Computed values

EAM (force field) predicts that Ti2WPt [Fm-3m] (remark: without LO-TO splitting) has a highest-frequency Γ mode without LO–TO splitting of 230 cm-1.
PBE0 gives SnSiGe2 [P-4m2] (-2.25% biaxial strain in the (001) plane) a calculated smallest direct gap of 1.539 eV.
mBEEF gives CaZnGeS4 [I-4] a formation enthalpy of -1.1 eV atom⁻¹.
PET-OMAD-S (machine-learned potential) gives NbHfTaC<sub>3</sub> [Imm2] a formation enthalpy of -0.8 eV atom⁻¹.
PET-OMat-S (machine-learned potential) predicts that Ga4BAs3Sb2 [Cm] has an average volume per atom of 24 Å³ per atom.
AM05 predicts that WAg<sub>5</sub> [R32] has a density of states within about 0.2 eV of the Fermi energy of 0.991 states/eV per atom.
r2SCAN gives ordered MgGa<sub>1.5</sub>Al<sub>0.5</sub>O<sub>4</sub> [R3m] (-2.25% (0001) biaxial strain) an average volume per atom of 10 Å³ per atom.
r2SCAN predicts that AuCu<sub>4</sub>Sb [F-43m] (remark: doubtful) has a lowest Γ-point phonon frequency excluding acoustic modes (imaginary reported as negative) of 21.83 cm-1.
HSE06 predicts that Cu<sub>3</sub>Sc<sub>3</sub>SiSe<sub>8</sub> [P-4] has a calculated smallest direct gap of 2.530 eV.
WC gives In4PAs2Sb [I-42m] an average volume per atom of 29 Å³ per atom.
HSE06 gives CoTe<sub>5</sub> [P2/m] (remark: doubtful: it relaxed to a cell whose proportions differ from the given one's by over 8%) a formation enthalpy of 0.1 eV atom⁻¹.
vdW-DF-C09 gives zinc blende gallium antimonide [F-43m] (+2.25% shear deformation between [110] and [001]) a lowest Γ-point phonon frequency excluding acoustic modes (imaginary reported as negative) of 222.8 cm-1.